Simulation summary

We ran r²SCAN on Ba2Rh3PtSb4 (#115) and found that its reflectance (450 nm) is 33 %, its reflectance (550 nm) is 44 %, its reflectance (633 nm) is 46 % and its reflectance (650 nm) is 46 %.
When La2Au4Al3 (#64) is calculated with r²SCAN, the reflectance (450 nm) is 57 %, the reflectance (550 nm) is 62 %, the reflectance (633 nm) is 66 % and the reflectance (650 nm) is 66 %.
When LaPt2Ga5 (#71) is calculated with r²SCAN, the reflectance (450 nm) is 58 %, the reflectance (550 nm) is 57 %, the reflectance (633 nm) is 58 % and the reflectance (650 nm) is 59 %.
When EuNi12B6 (#166) is calculated with r²SCAN, the reflectance (450 nm) is 48 %, the reflectance (550 nm) is 54 %, the reflectance (633 nm) is 59 % and the reflectance (650 nm) is 60 %.
When Ca3Zn4Al2 (C2/m) is calculated with r²SCAN, the reflectance (450 nm) is 57 %, the reflectance (550 nm) is 64 %, the reflectance (633 nm) is 67 % and the reflectance (650 nm) is 67 %.
We ran r²SCAN on Ti5Cu (P-62m) and found that its reflectance (450 nm) is 54 %, its reflectance (550 nm) is 59 %, its reflectance (633 nm) is 61 % and its reflectance (650 nm) is 60 %.
We ran r²SCAN on Ag3Al4 (R-3m) and found that its reflectance (450 nm) is 78 %, its reflectance (550 nm) is 78 %, its reflectance (633 nm) is 78 % and its reflectance (650 nm) is 78 %.
We ran r²SCAN on SmCuPb (#186) and found that its reflectance (450 nm) is 48 %, its reflectance (550 nm) is 55 %, its reflectance (633 nm) is 59 % and its reflectance (650 nm) is 60 %.
When Sr2Rh3Si (#166) is calculated with r²SCAN, the reflectance (450 nm) is 52 %, the reflectance (550 nm) is 59 %, the reflectance (633 nm) is 58 % and the reflectance (650 nm) is 58 %.
When Zr3Ru4Sb (#166) is calculated with r²SCAN, the reflectance (450 nm) is 52 %, the reflectance (550 nm) is 51 %, the reflectance (633 nm) is 49 % and the reflectance (650 nm) is 50 %.
When BaPdZn (#194) is calculated with r²SCAN, the reflectance (450 nm) is 45 %, the reflectance (550 nm) is 54 %, the reflectance (633 nm) is 55 % and the reflectance (650 nm) is 55 %.
When Ca3Ni7B2 (#166) is calculated with r²SCAN, the reflectance (450 nm) is 47 %, the reflectance (550 nm) is 54 %, the reflectance (633 nm) is 58 % and the reflectance (650 nm) is 59 %.
We ran r²SCAN on ZrTiCu (#123) and found that its reflectance (450 nm) is 61 %, its reflectance (550 nm) is 62 %, its reflectance (633 nm) is 62 % and its reflectance (650 nm) is 63 %.
We ran r²SCAN on Zr6NbIn5 (#65) and found that its reflectance (450 nm) is 51 %, its reflectance (550 nm) is 53 %, its reflectance (633 nm) is 52 % and its reflectance (650 nm) is 53 %.
When Hf2CrIr (#225) is calculated with r²SCAN, the reflectance (450 nm) is 50 %, the reflectance (550 nm) is 52 %, the reflectance (633 nm) is 51 % and the reflectance (650 nm) is 51 %.
We ran r²SCAN on Sr2Ru2CP2 (#12) and found that its reflectance (450 nm) is 42 %, its reflectance (550 nm) is 38 %, its reflectance (633 nm) is 39 % and its reflectance (650 nm) is 39 %.
When Ca3Au4Zn2Sn2 (#164) is calculated with r²SCAN, the reflectance (450 nm) is 52 %, the reflectance (550 nm) is 60 %, the reflectance (633 nm) is 66 % and the reflectance (650 nm) is 67 %.
When Y2IrAu3Ga4 (P-4m2) is calculated with r²SCAN, the reflectance (450 nm) is 46 %, the reflectance (550 nm) is 52 %, the reflectance (633 nm) is 56 % and the reflectance (650 nm) is 57 %.
When Sc2IrAu (#123) is calculated with r²SCAN, the reflectance (450 nm) is 31 %, the reflectance (550 nm) is 40 %, the reflectance (633 nm) is 52 % and the reflectance (650 nm) is 54 %.
We ran r²SCAN on Mg2Ag5Al5 (#47) and found that its reflectance (450 nm) is 69 %, its reflectance (550 nm) is 67 %, its reflectance (633 nm) is 67 % and its reflectance (650 nm) is 68 %.
When HfPd6Zn5 (Cmmm) is calculated with r²SCAN, the reflectance (450 nm) is 50 %, the reflectance (550 nm) is 54 %, the reflectance (633 nm) is 53 % and the reflectance (650 nm) is 54 %.
We ran r²SCAN on Mg2Ni2In3 (#12) and found that its reflectance (450 nm) is 59 %, its reflectance (550 nm) is 57 %, its reflectance (633 nm) is 60 % and its reflectance (650 nm) is 61 %.
We ran r²SCAN on ScPd7P2 (#139) and found that its reflectance (450 nm) is 53 %, its reflectance (550 nm) is 56 %, its reflectance (633 nm) is 59 % and its reflectance (650 nm) is 58 %.
When La5Si3O (#193) is calculated with r²SCAN, the reflectance (450 nm) is 46 %, the reflectance (550 nm) is 44 %, the reflectance (633 nm) is 40 % and the reflectance (650 nm) is 39 %.